Simulation summary

BaO6PbTi2 (Pmm2) ((001) biaxial strain, ε = -1.5%) was studied in PBE (remark: doubtful), where its CBM effective mass equals 0.70 m0.